Q: What does PET-OMat-S (machine-learned potential) give for Ni9YLa2 [R-3m] (strained +1.12% in shear between [0001] and [1-100])?
A: The energy relative to the unstrained cell is 0.256 meV/atom and the shear stress is 0.493 GPa.

Q: What does optB88-vdW give for PbSnS2 [Amm2] (+1% biaxial strain in the (001) plane)?
A: The hole mass (harmonic mean over directions) is 0.228 m_e.

Q: What does GGA-PBEsol give for Co2NiCu4 [P1]?
A: The net moment is 0.50 μB per atom.

Q: What does PET-OMAD-S (machine-learned potential) give for Cu4AuCa2As3 [P-4m2]?
A: The elastic constant C44 is 14.34 GPa, the Poisson's ratio (Hill average) is 0.385, the longitudinal speed of sound in a polycrystal is 3.971 km/s, the transverse speed of sound in a polycrystal is 1.720 km/s and the elastic Debye temperature is 223.9 K.